Computed values

## reaction Ir(hfac)(CO)2(g) + 2 HCOOH(g) → Ir(s) + CF3CHO(g) + 7 CO(g) + 1/2 H2(g) + 3 HF(g), hfac: hexafluoroacetylacetonate
rev-vdW-DF2 results
remark: this method missed its lab check, putting depositions too far uphill
electronic reaction energy: 5.96 eV
reaction free energy with each gas at 1 bar (200 °C): -1.04 eV
reaction free energy with each gas at 1 bar (300 °C): -2.35 eV
reaction free energy with each gas at 1 bar (400 °C): -3.65 eV

## m-hafnia, V$_{Hf}$-Nb$_{Hf}$ associate, charge -3, atom: Nb with 7 O at 1.81 to 2.40 Å, part of the defect
PBEsol ΔSCF on r2SCAN geometries results
remark: such values missed their lab check, which had only other elements
core-level Nb 3d binding-energy shift (relative to Nb on Hf's site at charge +1): -1.24 eV